α-germanium, V(Ge)-S(Ge) complex, at the measured lattice, charge +1, spin 1/2, about Cs symmetry, nucleus: Ge with 3 Ge at 2.46 to 2.48 Å, with the most spin | DFT-HSE06 (remark: probably depends on the cell's size; sensitive to the k-mesh; rough, as it's sensitive to the k-mesh; the isotropic part lacks core polarization) | ⁷³Ge principal hyperfine coupling constant of smallest magnitude: -162 MHz | ⁷³Ge principal hyperfine coupling constant of intermediate magnitude: -162 MHz | ⁷³Ge principal hyperfine coupling constant (largest in magnitude): -208 MHz